Simulation summary

HgP2 (Pna21, no. 33), uniaxial strain ∥ [001]: +1.5% / r²SCAN+D4+SOC / calculated minimum direct energy gap: 1.667 eV